compound; system; functional; remark; result
oxygen vacancy with incorporated nitrogen near the interface between amorphous HfO2 and the amorphous In3GaZn2O8 beneath it; z = 0.5 Å into amorphous In3GaZn2O8, with z = 0 at interface 2; r²SCAN; "one site in one model; one charge is only metastable; the glass itself may hold the carrier; includes a wider rearrangement of the stack; the same calculation in HSE06 missed its lab check"; "transition level above valence band of amorphous In3GaZn2O8 (+1/-1) 1.25 eV; transition level above valence band of amorphous In3GaZn2O8 (0/-1) 1.25 eV"
W on In's site near the interface of amorphous Al2O3 on amorphous In3GaZn2O8; 2.5 Å into the amorphous In3GaZn2O8 from interface 1; r²SCAN; "one site in one model; one charge is only metastable; the glass itself may hold the carrier; the same calculation in HSE06 missed its lab check"; transition level above valence band of amorphous In3GaZn2O8 (+3/+2) 1.65 eV